Crystal & Symmetry & Case & Theory & Remark & Result \\
\hline
bare TiN(100) surface & - & (benzene)(1,3-cyclohexadiene)ruthenium adsorbed on a full inhibitor layer of bis(dimethylamino)dimethylsilane (bound by SiMe2(NMe2)2 → SiC4H12N* + C2H6N*; 1.1 per nm²), less one molecule per cell,, 1.78 nm² cell & r2SCAN+rVV10 & - & d$_{min}$(H_molecule–Ti_surface) 2.33 angstrom; vertical position of the precursor's Ru atom relative to the topmost non-hydrogen atom of the unperturbed layer, positive above 1.4 angstrom; Bader net charge of the adsorbate -0.06 e \\
gaseous Si(OtBu)4 & - & - & PBE0-D3(BJ) & - & interatomic distance between the central silicon atom and the oxygen atom of the ligand 1.625 angstrom; IAO charge on the central Si 1.76 e; Q$_{Bader}$ of the central Si 3.28 e \\
free-standing (101) slab of polar orthorhombic (Pca21) HfO$_{2}$ with 8 cation layers & - & polar axis c, with 3 HCl taken up on each face per 36 Å² cell, faces named by its polarization as cut & r2SCAN+rVV10 & not checked against measurements; the film left that phase as it relaxed, and what it became depends on the search & ⟨d$_{bond}$⟩ in cation layer 1 from the P+ face 2.231 angstrom; ⟨d$_{bond}$⟩ in cation layer 2 from the P+ face 2.106 angstrom; ⟨d$_{bond}$⟩ in cation layer 3 from the P+ face 2.096 angstrom; ⟨d$_{bond}$⟩ in cation layer 4 from the P+ face 2.098 angstrom; ⟨d$_{bond}$⟩ in cation layer 5 from the P+ face 2.096 angstrom; ⟨d$_{bond}$⟩ in cation layer 6 from the P+ face 2.090 angstrom \\
low-density amorphous structure of InGaZnO$_{4}$ at 5.24 grams per cubic centimetre & - & Zn atom (bonded to 3 O; to 4 O without the defect; 2.60 Å from the defect) at an O vacancy (charge 0; the missing O was bonded to 1 In, 1 Ga and 1 Zn; nearest metals In at 1.4 Å, Ga at 1.4 Å, Zn at 2.6 Å, Zn at 3.4 Å and Zn at 3.5 Å) & HSE06 on r2SCAN geometries & such values missed their lab check; a learned potential made the glass & nuclear quadrupole coupling constant C_Q of ⁶⁷Zn 55.0 MHz \\
the reaction SiBrI2* → SiI2* + Br* on Si-terminated Mo3Si(110) & - & - & optB88-vdW//rev-vdW-DF2 & not checked against measurements & reaction energy at infinite separation of the adsorbed species 0.07 eV \\
non-crystalline Al$_{2}$O$_{3}$ with 7.2 surface OH groups per square nanometer & - & reaction C2H5O* + H2 → C2H6O + H* at a full inhibitor layer of iodoethane (bound by EtI + H* → C2H5* + HI; 4.5 per nm²), 1.11 nm² cell, gas at 10 Pa & transition-state theory on r2SCAN+rVV10 & this method missed its lab check on layers' densities and losses; a lower path may exist; one patch of a glass that a learned potential made; the slab has a lower form & Arrhenius activation energy at 250 °C, relative to the adsorbed state 1.65 eV; base-10 logarithm of the Arrhenius A factor for reaction from the adsorbed precursor state in s⁻¹ at 250 °C 10.0; common logarithm of the forward reaction rate coefficient (per second, from the adsorbed state) at 250 °C -5.9; log10(k$_{rev}$/s⁻¹) at 250 °C 12.9; log10 of the probability of reaction per gas-surface collision at 250 °C -19.3 \\
the gas-phase reaction Si(CH3)3(NHSi(CH3)3) + SiF(OH)(OSiH3)2 → Si(CH3)3(OSiF(OSiH3)2) + Si(CH3)3(NH2) & - & second reactant: a molecular model of a silanol beside a fluoride; surface modeled: silica & ωB97X-D3(BJ) & - & ΔS$_{r}$(T = 298 K, P = 1 bar) -9.6 J/(mol K); ΔZPVE from reactants to products 1.9 kJ/mol \\
bare anatase TiO2(101) & - & Hf atom (in Cl2Hf; bonded to 2 Cl, and to 4 O of the surface) of the adsorbed product of the step HfCl3* → HfCl2* + Cl* (earlier: HfCl4 dissociates at its bond to Cl), coverage 0.86 per nm² & PBEsol ΔSCF on r2SCAN+rVV10 geometries & not checked against measurements; the product may have lower forms; less sure for a transition metal in a compound & Hf 4f7/2 BE shift from Hf with 4 bonded Cl neighbors in HfCl$_{4}$ vapor -2.03 eV \\
zinc blende AlSb & - & Sb-site F (F$_{\mathrm{Sb}}$) & G0W0@r2SCAN + r2SCAN+rVV10 relaxation energies & spin-orbit coupling matters here, and is left out; not converged with the cell's size; not checked against measurements & (0/2-) defect level above the top of the valence band 1.24 eV \\
Ru(0001) with 1 ML of H in fcc sites & - & Hf atom (in C11H24HfN3, which has no bond to the surface; bonded to 3 N and 5 C) of reacted HfCp(NMe2)3 (turned into C11H24HfN3 (with H from the slab, with no bond to the surface)), coverage 0.99 per nm² & r2SCAN ΔSCF on r2SCAN+rVV10 geometries & not checked against measurements; other products may be lower; the hole is probably overscreened in this small cell; a charge-transfer final state, so the main line may lie higher; less sure for a transition metal in a compound & core-level Hf 4f7/2 binding-energy shift (relative to Hf bonded to 3 N and 5 C in gaseous HfCp(NMe2)3, after adding the adsorbate-free surface's work function) 1.13 eV; final-state (screening) part of the Hf 4f7/2 shift (relative to Hf bonded to 3 N and 5 C in gaseous HfCp(NMe2)3, after adding the adsorbate-free surface's work function) -1.79 eV \\
Sc(acac)3/purge/Al(CH$_{3}$)$_{3}$/purge/H$_{2}$/purge sequence for thermal ALD of Al$_{3}$Sc on Al/Sc-terminated Al$_{3}$Sc(111) & - & doses: 10 Pa for 2 s then 100 Pa for 10 s then 100 Pa for 10 s, with 5 s purges, acac: acetylacetonate & a mean-field microkinetic model on RPBE//rev-vdW-DF2 (worse than guessing on published processes) & this model missed its lab check; the model has no sink for the precursor's carbon, so any that stays limits growth; saturation is unsure, as dense layers rebuild the surface; no growth of Al3Sc; that may be false, as this functional puts deposition too far uphill; the co-reactant alone keeps depositing its own metal; not yet steady & net per-cycle Al growth at 300 °C 0.35 atoms/nm²; net per-cycle Sc growth at 300 °C 0.00 atoms/nm² \\
the gas-phase dissociative electron attachment e⁻ + BH2Et → BHEt + H⁻ & - & - & B2GP-PLYP-D3(BJ)//ωB97X-D3(BJ) & not checked against measurements & 0 K thermochemical threshold energy 3.85 eV \\
CCCC* → CCC* + C* on Al/Rh-terminated RhAl(110) & - & - & RPBE//rev-vdW-DF2 & not checked against measurements & reaction energy at infinite separation of the adsorbed species 1.63 eV \\
4H-SiC & P63mc & interstitial F next to interstitial F, 4H polytype, charge 0 & r2SCAN & - & Si Bader charge (one atom, 1.4 Å from the defect center) 2.85 e; C Bader charge (one atom, 1.7 Å from the defect center) -1.56 e; Si Bader charge (one atom, 2.2 Å from the defect center) 2.81 e; q$_{Bader}$(C) averaged over 2 atoms 2.4 Å from the defect center -2.71 e; average Bader charge of 3 Si atoms 2.8 Å from the defect center (lower-valued of 2 types at that distance) 2.73 e; q$_{Bader}$(Si) for one atom 2.8 Å from the defect center (higher of 2 distinct values at this distance) 2.76 e \\
monoclinic Ga$_{2}$O$_{3}$ & - & F–H defect pair (F$_{\mathrm{O}}$–H$_{\mathrm{i}}$), charge 0, on the O site with 3 Ga at 1.84 to 1.94 Å, atom: Ga with 1 H at 1.61 Å, 3 O at 1.86 to 1.89 Å and 1 F at 2.08 Å, 1.6 Å from the defect & r2SCAN & - & Ga Bader charge q (ground state) 1.81 e; Bader charge difference Δq of Ga (defective minus pristine crystal) -0.10 e \\
Si(100)-p(2×2) (clean, buckled dimers) & - & O atom (in Cl2OW; bonded to W, and to Si of the surface) of reacted WOCl4 (split into Cl2OW (on Si) and 2 × Cl (on Si)), coverage 0.85 per nm² & r2SCAN+rVV10 & other products may be lower & length of the O–W bond 1.85 angstrom; distance from adsorbate O to the bonded surface Si atom 1.72 angstrom; height z (z = 0 at the top heavy atom of the adsorbate-free surface) 1.4 angstrom \\
OH-terminated SiO$_{2}$(101) (α-cristobalite, single silanols, 4.9 OH nm⁻²) & - & etch step (*O)Si(OH)3 + H3PO4(g) → *OH + Si(OH)3(OPO(OH)2)(g) (H3PO4 breaking the last Si-O back bond; once the site has reacted with 2 H2O), 1.63 nm² cell & RPBE//r2SCAN+rVV10 & not checked against measurements & pre-reaction adsorption energy (negative = favorable) -0.46 eV; overall reaction energy (isolated reactants to isolated products) -0.11 eV; ΔE$_{r}$ for the most favorable site identified (isolated reactants → isolated products) -0.22 eV \\
CH3N(C)CH2CNC* fragmentation step giving CH3N(C)CH2C* + CN* on an Ni(111) slab & - & - & harmonic transition-state theory on r2SCAN+rVV10//rev-vdW-DF2 & the same calculation in rev-vdW-DF2 missed its lab check on barriers & log10(k$_{1}$/s⁻¹), forward step, T = 200 °C 8.8; log10(k$_{1}$/s⁻¹), forward step, T = 300 °C 9.6; log10(k$_{1}$/s⁻¹), forward step, T = 400 °C 10.2; common logarithm of the rate constant of the back reaction in s⁻¹ per site, at 300 °C and unit coverages 4.3 \\
gaseous SeO2Br2 & - & name: dibromodioxoselenium & PBE0-D3(BJ)//ωB97X-D3(BJ) & not checked against measurements; the ion is at best metastable & adiabatic IE 10.88 eV \\
antipolar orthorhombic (Pbca) ZrO2 with Sr on 6.25% of the cation sites and compensating vacancies on 3.12% of the O sites, with the dopants filling adjacent cation planes in turn, normal to the polar phase's b axis & - & stress-free, Zr30Sr2O62 cell & PBEsol & not checked against measurements & shortest cell edge in the pseudocubic setting 5.037 angstrom; intermediate edge length of the pseudocubic cell 5.129 angstrom; longest edge of the pseudocubic cell 5.276 angstrom \\
gaseous hafnium tetrabromide (HfBr4) & - & Hf atom (bonded to 4 Br), isolated molecule & PBEsol ΔSCF on r2SCAN+rVV10 geometries & its lab check passed, but lacked some of these elements; less sure for a transition metal in a compound & Hf 4f7/2 BE shift from Hf with 4 bonded Cl neighbors in HfCl$_{4}$ vapor -0.39 eV \\
SrTiO$_{3}$ perovskite (1 Ga replacing Ti, 1 H interstitial, 8-f.u. cell) & - & lowest arrangement found, stress-free, space group Pm, pseudocubic axes a ≤ b ≤ c & LDA & the same calculation in r2SCAN+rVV10 missed its lab check; functionals disagree on whether it's polar; the cell is polar, so this may be a frozen ferroelectric's response; omits the quantum motion that keeps real SrTiO3 non-polar & a-axis soft-mode frequency 121 cm^-1; soft TO mode frequency for E ∥ b 109 cm^-1; wavenumber of the soft transverse optical phonon polarised along c 66 cm^-1; Δε$_{soft}$/ε$_{ion}$ along a 0.23; relative weight of the soft mode in the phonon part of the permittivity (E ∥ b) 0.44; ratio of the soft-mode dielectric strength to the ionic permittivity along c 0.49 \\
the gas-phase dissociative ionization e⁻ + BH2(iPr) → BH2 + iPr⁺ + 2 e⁻ & - & - & PBE0-D3(BJ)//ωB97X-D3(BJ) & not checked against measurements & 0 K thermochemical threshold energy 11.40 eV \\
the reaction Al(CH3CH(CH2)CH3)(Me-amd)* → Al(CH3CH(CH2)CH3)* + Me-amd* on Al/Ni-terminated NiAl(110) & - & Me-amd: N,N'-dimethylacetamidinate & r2SCAN+rVV10//rev-vdW-DF2 & the same calculation in rev-vdW-DF2 missed its lab check; the saddle has no imaginary mode on a rigid slab & intrinsic activation energy of the surface step, from the adsorbed reactant 0.55 eV \\
gaseous TaH2⁻ & - & triplet, anion of: tantalum dihydride & ωB97M-V//ωB97X-D3(BJ) & a ground state's spin is unsure & E$_{elec}$(S = 2) − E$_{elec}$(S = 1) 0.11 eV \\
prereaction complex for the ligand exchange ScCl$_{3}$(g) + Zn(C$_{2}$H$_{5}$)$_{2}$(g) → Sc(C$_{2}$H$_{5}$)Cl$_{2}$(g) + Zn(C$_{2}$H$_{5}$)Cl(g) & - & singlet & PW6B95-D3(BJ)//ωB97X-D3(BJ) & not checked against measurements & enthalpy change from the free reactants at 298 K -124.9 kJ/mol \\
gas-phase dissociative electron attachment e⁻ + GeMe(CF3) → Ge(CF3) + CH3⁻ & - & - & PBE0-D3(BJ)//ωB97X-D3(BJ) & not checked against measurements & 0 K thermochemical threshold energy 2.84 eV \\
transition structure for formation of RhH(CO)$_{2}$ and BH$_{2}$CH$_{2}$CHCH$_{2}$ via gas-phase ligand exchange of Rh(CH$_{2}$CHCH$_{2}$)(CO)$_{2}$ with BH$_{3}$ & - & singlet path, step 2 of 2 & ωB97X-D3(BJ) & - & imag. freq. (abs. value) 173 cm^-1; Rh···B separation in the additional bonding contact between the reactants 2.52 angstrom; Mayer bond order of the extra rhodium–boron bond connecting the two reactant fragments 0.29; sum of Hirshfeld charges on the atoms of the first reactant 0.21 e \\
hexagonal close-packed Re & - & (0001) top surface, current in that plane and perpendicular to [11-20], single crystal with fully diffuse surfaces & PBEsol + a Boltzmann size-effect model & not checked against measurements; the lattice has imaginary phonons at 295 K in one or more functionals & line resistivity at 295 K (5 nm CD, aspect ratio 1) 29.1 μΩ cm; line resistivity at 295 K (10 nm CD, aspect ratio 1) 21.4 μΩ cm; line resistivity at 295 K (20 nm CD, aspect ratio 1) 17.6 μΩ cm \\
the gas-phase dissociative electron attachment e⁻ + MeOH → CH2OH⁻ + H & - & parent molecule: methanol & r2SCAN-D4//ωB97X-D3(BJ) & not checked against measurements & 0 K thermochemical threshold energy 4.27 eV \\
diamond-cubic Ge & - & substitutional Cd atom (Cd$_{\mathrm{Ge}}$), at the measured lattice, charge -2, atom: Ge with 3 Ge at 2.42 to 2.43 Å and 1 Cd at 2.51 Å, 2.5 Å from the defect & r2SCAN & - & Ge Bader charge q (ground state) -0.07 e; Bader charge difference Δq of Ge (defective minus pristine crystal) -0.07 e \\
gaseous HfF(NMe2) & - & name: (dimethylamido)fluorohafnium & binary-encounter-Bethe (BEB) theory on Hartree-Fock orbitals with an ωB97M-V threshold & not checked against measurements; Hartree-Fock's electronic state may differ from DFT's & electron-impact total ionization cross section (TICS) at 50 eV 12.6 Å²; electron-impact total ionization cross section (TICS) at 70 eV 13.2 Å²; electron-impact total ionization cross section (TICS) at 100 eV 12.9 Å²; electron-impact total ionization cross section (TICS) at 200 eV 10.3 Å²; electron-impact total ionization cross section (TICS) at 500 eV 6.14 Å²; electron-impact total ionization cross section (TICS) at 1000 eV 3.75 Å² \\